Q: What does HSE06 give for a Fe_Si center in diamond cubic Si (charge 0, spin 2, about Cs symmetry, nucleus: Si with 4 Si at 2.34 to 2.36 Å, 3.92 Å from the atom with the most spin, mean of 3 alike) (remark: the isotropic part lacks core polarization)?
A: The isotropic ²⁹Si hyperfine parameter A_iso is -4.61 MHz and the silicon-29 dipolar hyperfine coupling constant (A∥ − A_iso)/2 is -0.96 MHz.

Task: estimate the r²SCAN on HSE06 geometries result for the Nᵢ–As_Si complex in 4H-SiC [P6₃mc, No. 186] (4H polytype, charge +1, spin 1/2, on the quasi-cubic site of Si, about C1 symmetry, nucleus: Si with 1 N at 1.72 Å and 3 C at 1.84 to 1.91 Å, 2.52 Å from the atom with the most spin, mean of 2 alike) (remark: the isotropic part lacks core polarization).
Answer: isotropic ²⁹Si hyperfine parameter A_iso -76.3 MHz and silicon-29 dipolar hyperfine coupling constant (A∥ − A_iso)/2 -5.02 MHz

Q: What does r²SCAN on HSE06 geometries give for the V_N–O_N complex in β-Si₃N₄ (charge -1, spin 1/2, on the N site with 3 Si at a mean 1.73 Å and the N site with 3 Si at a mean 1.74 Å, about Cs symmetry, nucleus: Si with 4 N at 1.72 to 1.75 Å, 3.14 Å from the atom with the most spin, mean of 2 alike) (remark: the isotropic part lacks core polarization)?
A: The isotropic ²⁹Si hyperfine parameter A_iso is -13.3 MHz and the silicon-29 dipolar hyperfine coupling constant (A∥ − A_iso)/2 is -0.99 MHz.

Task: estimate the HSE06 result for C on O's site next to C on O's site in α-quartz SiO2 [P3221] (charge +1, spin 1/2, about C1 symmetry, nucleus: Si with 2 O at 1.57 Å and 2 C at 1.82 to 1.87 Å, 1.87 Å from the atom with the most spin) (remark: this charge is never the stable one; the isotropic part lacks core polarization).
Answer: isotropic ²⁹Si hyperfine parameter A_iso 14.2 MHz and silicon-29 dipolar hyperfine coupling constant (A∥ − A_iso)/2 -36.0 MHz